Computed values

compound, space group, method, volume-specific absorption cross-section σ_abs/V of a small sphere in H₂O (400–700 nm) [μm²/μm³], volume-specific absorption cross-section σ_abs/V of a small sphere in H₂O (700–1350 nm) [μm²/μm³]
AsInMg, No. 166, r²SCAN+rVV10, 9.9, 1.7
Pd₁₅SbY₄, No. 123, r²SCAN, 10, 5.8